Within HSE06, orthorhombic BiNb3O10 in No. 70 is found to have a theoretical bandgap energy of 2.20 eV.

Pt2Br3F5 in P-1 was studied in HSE06, where its theoretical bandgap energy equals 2.35 eV.